fluorine substituted on the oxygen site at the 180° domain wall on (010) in ferroelectric Pca2_1 HfO2, unflipped tetragonal distortion, zero polar-layer shift across the wall, q = +1, defect at x = 0.25, y = 0.25, z = 0.25 of the nonpolar parent cell, 4-fold O site, areal density 1/(53 Å²) on the wall by HSE06 on r2SCAN+rVV10 geometries (remark: not checked against measurements; uncorrected for its images' field, which can attract the wall) => Eb to the domain wall (positive if attractive) 0.534 eV, abs(E_domain 1 − E_domain 2) of the defect 0.001 eV
Lu substituting for Ga at the 180° domain wall on (10-10) in wurtzite GaN, inversion boundary IDB* with zigzag structure, defect with q = 0, periodic wall area 99 Å² per defect by LDA on r2SCAN+rVV10 geometries (remark: not checked against measurements) => Eb to the domain wall (positive if attractive) 0.106 eV, abs(E_domain 1 − E_domain 2) of the defect 0.000 eV
titanium substituted on the hafnium site at the 180° domain wall on (100) in ferroelectric Pca2_1 HfO2, with the tetragonal pattern reversed and the polar layers in register, charge 0, defect at (0, 0, 0) of the non-polar parent's cell, one defect per 51 Å² of wall by r2SCAN+rVV10 (remark: not checked against measurements) => Eb to the domain wall (positive if attractive) 0.126 eV, abs(E_domain 1 − E_domain 2) of the defect 0.000 eV
N in place of O at the head-to-tail 90° domain wall on (011) in polar orthorhombic (Pca21) HfO2, a twin that exchanges b and c, by the operation (a,c,b), charge -1, defect at (0.25, 0.75, 0.25) of the non-polar parent's cell, O site 3-fold in one domain and 4-fold in the other, one defect per 74 Å² of wall by PBEsol on r2SCAN+rVV10 geometries (remark: not checked against measurements; the periodic cell distorts the wall's potential step; the wall slides freely from some places; a deeper place may be missing; uncorrected for its images' field, which can attract the wall) => Eb to the domain wall (positive if attractive) 0.055 eV
In_Li at the 180° (11-20) DW in R3c-LiNbO3, Y-type wall, q = +2, defect at (0.25, 0.25, 0.25) in the rhombohedral cell of the paraelectric parent, 82 Å² of wall per defect by r2SCAN+rVV10 (remark: not checked against measurements; uncorrected for its images' field, which can attract the wall) => Eb to the domain wall (positive if attractive) 0.009 eV, abs(E_domain 1 − E_domain 2) of the defect 0.000 eV
O substituting for N at the 180° domain wall on (10-10) in wurtzite AlN, zigzag IDB* model, biaxial basal strain Δa/a = +2%, one defect (q = +1) in each 93 Å² of wall by HSE06 on r2SCAN+rVV10 geometries (remark: not checked against measurements; uncorrected for its images' field, which can attract the wall) => Eb to the domain wall (positive if attractive) 0.120 eV, abs(E_domain 1 − E_domain 2) of the defect 0.000 eV
proton bound to O at the 180° domain wall on (100) in tetragonal PbTiO3, SrTiO3-clamped a and b axes, net charge +1 on the defect, crystal coordinates (0.5, 0, 0.5) in the non-polar parent cell, defect density on the wall 1 per 65 Å² by r2SCAN on r2SCAN+rVV10 geometries (remark: not checked against measurements; uncorrected for its images' field, which can attract the wall) => Eb to the domain wall (positive if attractive) 0.240 eV, abs(E_domain 1 − E_domain 2) of the defect 0.001 eV
Zn substituting for Ga at the 180° domain wall on (10-10) in wurtzite GaN, inversion boundary IDB* with zigzag structure, defect with q = -1, periodic wall area 99 Å² per defect by HSE06 on r2SCAN+rVV10 geometries (remark: not checked against measurements; uncorrected for its images' field, which can attract the wall) => Eb to the domain wall (positive if attractive) 0.063 eV, abs(E_domain 1 − E_domain 2) of the defect 0.000 eV
Ti substituting for Ga at the 180° domain wall on (10-10) in wurtzite GaN, inversion boundary IDB* with zigzag structure, defect with q = +1, periodic wall area 99 Å² per defect by HSE06 on r2SCAN+rVV10 geometries (remark: not checked against measurements; uncorrected for its images' field, which can attract the wall) => Eb to the domain wall (positive if attractive) 0.140 eV, abs(E_domain 1 − E_domain 2) of the defect 0.001 eV
zirconium substituted on the hafnium site at the 180° domain wall on (010) in ferroelectric Pca2_1 HfO2, DW type: tetragonal pattern conserved with no polar-layer offset, charge: 0, defect position in nonpolar parent cell: (0, 0, 0), DW area per defect: 53 Å² by r2SCAN on r2SCAN+rVV10 geometries (remark: not checked against measurements) => Eb to the domain wall (positive if attractive) 0.028 eV, abs(E_domain 1 − E_domain 2) of the defect 0.000 eV
yttrium replacing hafnium paired with a vacancy of oxygen at the 180-degree domain wall on (010) in polar orthorhombic (Pca21) HfO2, no sign change of the tetragonal order parameter at the wall, polar sheets in register, charge +1 defect at (x, y, z) = (0, 0, 0) and (-0.25, -0.25, 0.25) of the nonpolar parent cell, 3-fold O site, one such defect every 53 Å² of wall by r2SCAN+rVV10 (remark: not checked against measurements; the wall slides freely from some places; uncorrected for its images' field, which can attract the wall) => Eb to the domain wall (positive if attractive) 1.251 eV
a vacancy of O at the 180° domain wall on (010) in polar orthorhombic (Pca21) Hf0.5Zr0.5O2, with the tetragonal pattern kept and the polar layers in register, cations ordered in planes that alternate along c, charge +1, defect at (0.25, 0.75, 0.25) of the non-polar parent's cell, 3-fold O site, one defect per 53 Å² of wall by HSE06 on r2SCAN+rVV10 geometries (remark: not checked against measurements; the wall slides freely from some places; the wall is held partway through a step, so it depends on the defects' spacing; uncorrected for its images' field, which can attract the wall) => Eb to the domain wall (positive if attractive) 0.110 eV
Sc_Al–Sc_Al complex at the 180° (21-30) DW in wurtzite-phase AlN, IDB* with kinks 2.5 u.c. apart, migration step = shift of the existing kinks, q = 0, r1 = (0.333, 0.667, 0), r2 = (-0.667, 0.667, 0) (fractional, nonpolar parent cell), A_wall = 82 Å² per defect by HSE06 on r2SCAN+rVV10 geometries (remark: not checked against measurements) => Eb to the domain wall (positive if attractive) 0.075 eV, abs(E_domain 1 − E_domain 2) of the defect 0.000 eV
C in place of N at the 180° domain wall on (11-20) in wurtzite AlN, the armchair inversion boundary, charge -1, one defect per 107 Å² of wall by PBEsol on r2SCAN+rVV10 geometries (remark: not checked against measurements; uncorrected for its images' field, which can attract the wall) => Eb to the domain wall (positive if attractive) -0.007 eV, abs(E_domain 1 − E_domain 2) of the defect 0.000 eV
Ga substituting for Zn at the 180° domain wall on (21-30) in wurtzite ZnO, IDB*, kink density 1 per 2.5 cells, wall displacement via kink migration, charge +1, wall coverage one defect per 89 Å² by LDA on r2SCAN+rVV10 geometries (remark: not checked against measurements; uncorrected for its images' field, which can attract the wall) => Eb to the domain wall (positive if attractive) 0.083 eV, abs(E_domain 1 − E_domain 2) of the defect 0.000 eV
yttrium replacing hafnium paired with a vacancy of oxygen at the 180-degree domain wall on (010) in polar orthorhombic (Pca21) Hf0.5Zr0.5O2, with the tetragonal pattern reversed and the polar layers in register, which is locally Pbca, cations ordered in planes that alternate along c, charge +1, defect at (0, 0, 0) and (0.25, -0.25, 0.25) of the non-polar parent's cell, 3-fold O site, one defect per 53 Å² of wall by LDA on r2SCAN+rVV10 geometries (remark: not checked against measurements; uncorrected for its images' field, which can attract the wall) => Eb to the domain wall (positive if attractive) 0.031 eV, abs(E_domain 1 − E_domain 2) of the defect 0.000 eV